DFT results

HSE06 hybrid DFT run on Ce2NiCrS5 (Cmc21) finished: calculated band gap Eg = 0.00 eV
r2SCAN meta-GGA run on Cu2Ag7 (I4/mmm) finished: number of electrons in occupied 3d states per Cu atom = 9.8, EF-referenced center of mass of the occupied Cu 3d partial DOS = -2.53 eV, number of electrons in occupied 4d states per Ag atom = 9.9, EF-referenced center of mass of the occupied Ag 4d partial DOS = -4.88 eV
r2SCAN meta-GGA run on MoNi9Ge2 (P4/mmm, No. 123) finished: Fermi-level DOS projected onto Mo 4d orbitals (per eV per Mo atom) = 2.16, Fermi-level DOS projected onto Ni 3d orbitals (per eV per Ni atom) = 0.68, Fermi-level DOS projected onto Ge 4s orbitals (per eV per Ge atom) = 0.015, Fermi-level DOS projected onto Ge 4p orbitals (per eV per Ge atom) = 0.40
r2SCAN meta-GGA run on Ca2LaAl (P4mm, No. 99) finished: V/N = 34.6 A^3/atom